1. gas-phase reaction AuCl(CNMe) → AuCl + CNMe, CNMe: methyl isocyanide: PBE0-D3(BJ) initial-state Au-C bond length for the ligand that is lost 1.902 angstrom, total WMBO to the leaving ligand 0.73, relaxed force constant of the bond that breaks 319 N/m, Bader charge of the leaving ligand in the reactant 0.17 e, non-ZPE-corrected dissociation energy to fragments in their unrelaxed geometries 277 kJ mol⁻¹
2. bare W(110), Ru atom (bonded to 6 C, and to 3 W of the surface) of intact adsorbed RuCp2, coverage 0.88 per nm²: r2SCAN+rVV10 (remark: partly dissociated, with a bond stretched by over 18%) minimum Ru–C bond length 2.13 angstrom, length of the longest ruthenium–carbon bond 2.35 angstrom, shortest Ru–W bond length to the surface 2.66 angstrom, distance from Ru to the farthest surface W atom bonded to it 2.88 angstrom, height along the surface normal, measured from the adsorbate-free slab's topmost heavy atom 2.2 angstrom
3. dissociation of adsorbed CO2 into CO* and O* on Si-terminated TaSi2(10-12): rev-vdW-DF2 (remark: not checked against measurements; the surface itself rearranges) reaction energy at infinite separation of the adsorbed species -1.49 eV
4. Ge, point defect Au_i: DFT-r2SCAN nearest-neighbour Au–Ge distance, charge state +1 2.51 angstrom
5. reaction of H3O⁺(aq) with the low-k SiOCH model cluster SiF3-CH3 that hydrolyzes the Si–C bond, 1 further explicit water, etchant at 1 mol/L, associative path: ωB97M-V/SMD//B3LYP-D4 (remark: this method missed its lab check; no saddle was found, so a constrained structure stands in for it; in ωB97M-V/SMD it lies below a neighboring minimum, so is no barrier from that side; with so few waters the separated reactants lie too high, so the etchant seems too reactive) Gibbs free energy of the first transition state (Si-O bond formation) relative to the separated reactants at 25 °C 74.4 kJ mol⁻¹
6. InGaZnO4 in a low-density amorphous state at 5.53 g/cm³, In atom (bonded to 5 O; 2.45 Å from the defect) at an O vacancy holding two H (charge +2; as one H on metal and a hydroxyl; the missing O was bonded to 1 In, 1 Ga and 1 Zn; nearest metals Zn at 1.9 Å, In at 2.1 Å, Ga at 2.7 Å, Zn at 3.4 Å and Zn at 3.4 Å): DFT-r2SCAN (remark: not checked against measurements; a learned potential made the glass; without the cell's charged background, about 0.2 eV higher per unit of positive charge; with the core hole its sign may differ) initial-state In 1s core-level binding energy shift relative to the In average in the defect-free film 0.34 eV, ΔE_B(In 1s, initial state) with respect to the same site in the defect-free cell 0.45 eV
7. the gas-phase dissociation Ni(EtCp)(OH)⁺ → Ni(OH) + EtCp⁺: ωB97M-V//ωB97X-D3(BJ) (remark: not checked against measurements; spin-contaminated; a ground state's spin is unsure) energy change on dissociation at 0 K 3.53 eV
8. (2×1)-reconstructed Si0.5Ge0.5(100) with each dimer atom capped by a single H, surface Si atom (bonded to H, Si and Ge, and to O of the adsorbate; level with the adsorbate-free surface's top heavy atom) beside reacted SOCl2 (split into ClOS (on Si) and Cl (on Ge)), coverage = 0.82/nm2: r2SCAN ΔSCF on r2SCAN+rVV10 geometries (remark: its lab check passed, but had no case like this; one random arrangement of the alloy; other products may be lower) binding energy E_b of the silicon 2p3/2 level with respect to the vacuum level of the surface without adsorbates (calibrated to one measured line) 104.95 eV, binding energy offset of the silicon 2p3/2 photoemission peak from the substrate's own peak 0.99 eV, Si 2p3/2 initial-state shift vs. the substrate line 0.43 eV, screening component of the substrate-referenced silicon 2p3/2 binding-energy shift 0.56 eV
9. gas-phase formation of SiH2IOCH3 and HI from SiH2I2 and CH3OH by protonolysis: transition-state theory with Eckart tunneling on PBE0-D3(BJ)//ωB97X-D3(BJ) (remark: the same calculation in ωB97M-V missed its lab check on rates; a lower saddle may exist) base-10 logarithm of the limiting high-pressure rate constant k_∞ in cm³ molecule⁻¹ s⁻¹ at 100 °C -21.1, base-10 logarithm of the limiting high-pressure rate constant k_∞ in cm³ molecule⁻¹ s⁻¹ at 200 °C -19.7, base-10 logarithm of the limiting high-pressure rate constant k_∞ in cm³ molecule⁻¹ s⁻¹ at 300 °C -18.8, base-10 logarithm of the limiting high-pressure rate constant k_∞ in cm³ molecule⁻¹ s⁻¹ at 400 °C -18.1
10. native oxide of molybdenum, modeled as amorphous MoO3 with 4.1 OH per nm², reaction Hf(NO3)4 → Hf(NO3)3* + NO3*, 1.46 nm² supercell, gas pressure 10 Pa: transition-state theory on rev-vdW-DF2//r2SCAN+rVV10 (remark: this method missed its lab check on sticking probabilities; a higher saddle may lie on the way; an unconfirmed saddle; an upper limit; one patch of a glass that a learned potential made; other bonds change too; the product can fall back, so it assumes a further step that takes 1 s; with estimated vibrations) log10(net TOF / s⁻¹) at 150 °C, without competing reactions -18.4, log10(net TOF / s⁻¹) at 250 °C, without competing reactions -17.8, log10(net TOF / s⁻¹) at 350 °C, without competing reactions -17.3, log10(net TOF / s⁻¹) at 450 °C, without competing reactions -16.9
11. amorphous Ga-Zn-O with Ga:Zn = 5:1, Ga atom (bonded to 4 O; 2.32 Å from the defect) at an O vacancy holding one H (charge +1; as H on metal; the missing O was bonded to 3 Ga; nearest metals Ga at 2.0 Å, Ga at 2.4 Å, Ga at 2.5 Å, Ga at 3.1 Å and Zn at 3.5 Å): HSE06 on r2SCAN geometries (remark: such values missed their lab check; a learned potential made the glass) NQCC C_Q for Ga-71 -31.9 MHz
12. gaseous ScF, name: scandium monofluoride: ωB97X-D3(BJ) R_Sc–F 1.814 angstrom
13. gas-phase dissociative ionization e⁻ + SiMe2(nBu) → SiMe2⁺ + nBu + 2 e⁻: r2SCAN-D4//ωB97X-D3(BJ) (remark: not checked against measurements) thermochemical threshold at 0 K 10.11 eV
14. MoCp2 adsorbed on Mo(111): RPBE//rev-vdW-DF2 (remark: the same calculation in rev-vdW-DF2 missed its lab check) formation energy with Mo(s), CH4(g) and H2(g) as reference states 11.03 eV
15. freestanding ZrO2 membrane with (-101) faces and 12 cation layers, derived from the monoclinic P21/c polymorph, without adsorbed species: LDA on r2SCAN+rVV10 geometries (remark: not checked against measurements) surface energy γ (mean of both faces) 1.5 J/m^2, energy measured from that of the bulk P21/c monoclinic structure 279.2 meV per cation, abs. face-to-face vacuum-level offset 0.00 eV
16. antipolar orthorhombic (Pbca) Hf0.5Zr0.5O2 doped with 3.12 cat.% Cd, charge-compensated by oxygen vacancies on 1.56% of the O sites, σ = 0, single SQS configuration, Zr16Hf15CdO63: r2SCAN+rVV10 mean atomic charge of Cd from Bader analysis 1.33 e, mean atomic charge of Hf from Bader analysis 2.73 e, mean atomic charge of Zr from Bader analysis 2.69 e, mean atomic charge of O from Bader analysis -1.35 e